Computed values

HSE06 predicts that ordered W1.5Mo1.5Ru [P-4m2, no. 115] (remark: without LO-TO splitting) has a highest zone-center phonon of 271 cm⁻¹. PBEsol gives TiTaAgAl5 [P4/mmm] (remark: without LO-TO splitting) a highest zone-center phonon of 331 cm⁻¹.